First-principles data

* Zr$_{4}$MoC$_{4}$ (space group I4/m): GGA-PBEsol formation enthalpy -0.74 eV per atom
* MnPdNiGa(100) (space group I-4m2), 3.8-Å-thick slab: HSE calculated bandgap energy 0.00 eV